According to HISS+SOC, orthorhombic Sc2ZnSb (scandium zinc antimonide) (Amm2) has a DOS near EF (about ±0.2 eV) of 0.484 states/eV per atom and a ⟨vF⟩ of 4.502 10⁵ m/s.
According to r2SCAN meta-GGA, tetragonal LaAg4In2 intermetallic (I4/mmm) has a DOS near EF (about ±0.2 eV) of 0.370 states/eV per atom.
According to r2SCAN meta-GGA, trigonal CMn2 (P-3m1) has a DOS near EF (about ±0.2 eV) of 0.604 states/eV per atom, a ⟨vF⟩ of 3.500 10⁵ m/s, a spin polarization P close to the Fermi level of -29.01 % and a highest spin magnetic moment among all atomic sites of 2.644 μB.
According to HSE06 hybrid DFT, cubic SrYIr4 intermetallic (F-43m) has a DOS near EF (about ±0.2 eV) of 0.694 states/eV per atom.
According to DFT-LDA, hexagonal NiTaP2 (nickel tantalum phosphide) (P6_3/mmc) has a DOS near EF (about ±0.2 eV) of 0.391 states/eV per atom.
At the DFT (PBEsol) level, cubic ScHfRh2 intermetallic (Fm-3m) shows a DOS near EF (about ±0.2 eV) of 0.759 states/eV per atom and a ⟨vF⟩ of 4.667 10⁵ m/s.
At the HISS level, hexagonal Ti6Al2P (titanium aluminum phosphide) (P-62m) shows a DOS near EF (about ±0.2 eV) of 0.413 states/eV per atom.
At the r2SCAN+D3(BJ)-ATM level, C15 TaV2 (Fd-3m) shows a DOS near EF (about ±0.2 eV) of 1.540 states/eV per atom.